crystal & symmetry & system & functional & remark & result \\
\hline
SrCuSn2 & Cmcm & dilute limit of Mn doping & DFT (r2SCAN) & it replaces Cu; with a chemical potential of -0.06 eV for the replaced atom & enthalpy of dissolution of the solute from its elemental form 0.20 eV \\
ordered In1.5Al0.5O3 & R-3 & v_O defect, 18f (0.02, 0.2, 0.4) & r²SCAN with HSE06 band edges & - & number of unpaired electrons in the +2 charge state 0.00; number of unpaired electrons in the +1 charge state 1; number of unpaired electrons in the 0 charge state 0.00 \\
HfZrO4 & Pc & N on O's site next to a vacancy of O, an ordered alloy & DFT (r2SCAN) & a level of N_O–v_O may be missing & complex binding energy (energy cost of separating the pair) for N_O⁺ + v_O²⁺ → (N_O–v_O)³⁺ 0.70 eV; complex binding energy (energy cost of separating the pair) for N_O⁻ + v_O²⁺ → (N_O–v_O)⁺ 0.67 eV; complex binding energy (energy cost of separating the pair) for N_O⁻ + v_O⁺ → (N_O–v_O)⁰ 0.40 eV; complex binding energy (energy cost of separating the pair) for N_O⁻ + v_O⁰ → (N_O–v_O)⁻ 0.17 eV; complex binding energy (energy cost of separating the pair) for N_O⁻ + v_O⁻ → (N_O–v_O)²⁻ -0.03 eV; complex binding energy (energy cost of separating the pair) for N_O⁻ + v_O²⁻ → (N_O–v_O)³⁻ -0.12 eV \\
4H-SiC & P6_3mc & (N_C–P_Si) defect complex & hybrid DFT (HSE06) & - & μ_spin(q = +2) 0 μB; μ_spin(q = 0) 0 μB \\